Simulation summary

* 4H-SiC (space group P63mc), Pt on Si's site, 4H polytype, charge -2, spin 1, on the hexagonal site of Si, about C3v symmetry, nucleus: Pt with 4 C at 2.09 to 2.13 Å, part of the defect and with the most spin: DD-PBE0 on HSE06 geometries (remark: transition-metal guests' couplings missed their lab check; the ground state is unsure; the orbital term is left out, and may be large) axial hyperfine parameter b for platinum-195 (defined by A∥ = a + 2b) -154 MHz